Calculated properties

- As4Ba3P2Sr3 (space group P-62m): HSE06 computed band gap 0.95 eV
- Ba3S7Ti2 (space group I4/mmm), at 0.5 GPa: PBEsol unit-cell edge length a 4.720 angstrom, unit-cell edge length c 24.90 angstrom, ρ 4.383 g/cm³, mean distance to the closest neighbouring atom 2.578 angstrom, shortest bond length from Ba to its first coordination sphere 3.082 angstrom, longest Ba–neighbour distance in the first coordination sphere 3.356 angstrom